Crystal  System  Functional  Remark  Ir 4f7/2 BE (vs. E_F, one-point calibration to experiment) [eV]  Ir 4f7/2 core-level shift with respect to the substrate line [eV]
bare (111)-oriented iridium surface  surface Ir atom (bonded to 9 Ir, and to C of the adsorbate; 0.1 Å above the adsorbate-free surface's top heavy atom) beside reacted Ru(EtCp)2 (split into C14H17Ru (on Ir) and H (on Ir)), surface concentration Γ = 0.98 nm⁻²  RPBE ΔSCF on r2SCAN+rVV10 geometries  its lab check passed, but had no case like this; other products may be lower  60.61  -0.20